First-principles data

compound; space group; system; functional; remark; substitution energy [eV]
Sr2In; P31m, #157; mercury-on-indium substitution (6-fold site), 1 of 9 replaced; vdW-DF2; doubtful: it includes the strain energy of another functional's geometry; -0.30